optB88-vdW run on Hf2Ti2C3N in R3m, under 6 GPa finished: density of states N(E) averaged over approximately EF ± 0.2 eV = 0.177 states/eV per atom
PET-MAD-S 1.6 (machine-learned potential) run on CdO in P42/mnm finished: Hill shear modulus = 11.70 GPa, polycrystalline Young's modulus (Hill) = 33.71 GPa, elastic stiffness constant C11 = 94.76 GPa, elastic stiffness constant C12 = 87.22 GPa, elastic stiffness constant C13 = 105.1 GPa, elastic stiffness constant C33 = 160.4 GPa